crystal	theory	interface energy [J/m²]
α-Ga2O3 (11-20) with a Ta3Au overlayer	r2SCAN meta-GGA	-2.02